V6AlGe in Pm-3 by r2SCAN -> magnetization M 0.3 μB/atom
Cs$_2$CaScI$_6$ in No. 187 by r2SCAN -> magnetization M 0.0 μB/atom
D019 MoCo$_3$ by r2SCAN -> magnetization M 0.0 μB/atom
Rb2KSc(BO3)2 in P-3m1 by r2SCAN -> magnetization M 0.0 μB/atom